First-principles data

HgZnSTe [Pmm2] was studied in Stillinger-Weber (force field) (remark: without LO-TO splitting), where its highest optical phonon frequency at Γ equals 419 cm⁻¹.

KNaPbN2 [P-4m2] (+0.75% [110] uniaxial strain) was studied in PBE, where its lattice parameter a equals 4.115 Å, its lattice parameter c equals 6.430 Å, its D_calc equals 4.533 g/cm3, its mean nearest-neighbor separation equals 2.469 Å, its min. Pb–1NN distance equals 2.358 Å and its longest Pb bond length in the first coordination shell equals 2.358 Å.

Hf3Zr2N5 [R-3m] was studied in PBE, where its D_calc equals 11.03 g/cm3, its mean nearest-neighbor separation equals 2.260 Å, its lattice parameter a equals 3.222 Å, its lattice parameter c equals 39.58 Å and its Hf-site bond length averaged over the 6 nearest neighbours equals 2.256 Å.

Within optB88-vdW, 1T-tantalum(IV) sulfide [P-3m1] is found to have an average DOS within approximately ±0.2 eV of the Fermi level of 0.481 states/eV per atom and an average Fermi velocity of 5.424 10⁵ m/s.

PbSrTi2O6 [P4mm] was studied in PET-OMat-S (machine-learned potential), where its atomic volume equals 13 A^3/atom.

When GaN (P63mc) is measured, the band gap is 3.44 eV (2H, direct). wurtzite gallium(III) nitride [P63mc] was studied in WC, where its calculated E_gap equals 1.7 eV.

Within r2SCAN+rVV10, TiTa2NbCo8 [R3m] (remark: doubtful: it includes the strain energy of another functional's geometry) is found to have a formation enthalpy of -0.1 eV atom⁻¹.

Within PBE, CoNi2GeAl2 [P4mm] (-2.4% [110] uniaxial strain) is found to have an average DOS within approximately ±0.2 eV of the Fermi level of 0.452 states/eV per atom, a spin polarization around the Fermi energy of -0.14 %, a highest spin moment of any atom of 0.611 Bohr magnetons, an E_strain of 3.642 meV/atom and an axial stress under uniaxial loading (tensile positive) of -4.024 GPa.